DFT results

LDA predicts that NbMo (Cmmm) has a density of states within about 0.2 eV of the Fermi level of 0.630 states/eV per atom and a mean Fermi velocity of 7.639 10⁵ m/s.
GGA-PBEsol gives Co3Ru2PtSi3 (Amm2) (in the unit cell of Pd3Ru2PtSi3) a density of states within about 0.2 eV of the Fermi level of 1.026 states/eV per atom, a spin polarisation near the Fermi level of -47.89 % and a largest spin moment on one atom of 1.524 μB.
LDA gives TaTiS2Se2 (P-6m2) a density of states within about 0.2 eV of the Fermi level of 0.511 states/eV per atom.
GGA-PBEsol predicts that MnFe2Co2 (Fmmm) (+2.25% biaxial strain in the (001) plane) (remark: doubtful) has a density of states within about 0.2 eV of the Fermi level of 1.194 states/eV per atom and an energy relative to the unstrained cell of 11.39 meV/atom.
LDA gives FeCoGa2 (P4/mmm) (uniaxially strained by -3.6% along [110]) a density of states within about 0.2 eV of the Fermi level of 0.758 states/eV per atom, a mean Fermi velocity of 2.648 10⁵ m/s, a spin polarisation near the Fermi level of -44.89 % and a largest spin moment on one atom of 0.442 μB.
GGA-PBE gives CuAuO2 (R-3m) a density of states within about 0.2 eV of the Fermi level of 0.498 states/eV per atom and a mean Fermi velocity of 3.221 10⁵ m/s.
GGA-PBEsol gives RbCo2As2 (I4/mmm) a density of states within about 0.2 eV of the Fermi level of 0.437 states/eV per atom.
GGA-PBE predicts that Fe2CoPd (P2/m) has a density of states within about 0.2 eV of the Fermi level of 0.970 states/eV per atom, a mean Fermi velocity of 2.761 10⁵ m/s, a spin polarisation near the Fermi level of -70.28 % and a largest spin moment on one atom of 2.727 μB.